DFT results

α-alumina (#167), Ta interstitial defect, at the lowest point of the migration energy curve; hybrid DFT (HSE06) (remark: a rival form or path lies close; the supercell may bias an open shell's anisotropy; not checked against measurements); lowest diagonal component of the elastic dipole tensor in its principal axes, for charge state +2 and a Fermi level at the valence band edge (positive if it swells the crystal) 29.7 eV; intermediate principal double-force moment of the defect (elastic dipole, positive = expansive), charge +2, Fermi level at the top of the valence band 32.6 eV; highest elastic dipole principal value for the defect with charge +2, Fermi level at the top of the valence band (expansion positive) 49.6 eV
3C-silicon carbide (#216), pair made of an Al dopant on a Si site and a missing Si atom, at the lowest point of the migration energy curve; DFT (r2SCAN) (remark: the pair may not be bound; not checked against measurements); lowest diagonal component of the elastic dipole tensor in its principal axes, for charge state -1 and a Fermi level at the valence band edge (positive if it swells the crystal) -18.0 eV; intermediate principal double-force moment of the defect (elastic dipole, positive = expansive), charge -1, Fermi level at the top of the valence band -17.7 eV; highest elastic dipole principal value for the defect with charge -1, Fermi level at the top of the valence band (expansion positive) 11.5 eV